Simulation summary

formula & space group & method & remark & ΔE$_{mix}$ vs. P4/nmm YTe$_{2}$ and P4/nmm YSe$_{2}$ [meV atom⁻¹] \\
\hline
ordered YTe$_{1.25}$Se$_{0.75}$ & Fmm2 & PET-MAD-S 1.6 (machine-learned potential) & doubtful: the cell and its end members may not have kept one structure & 38.96 \\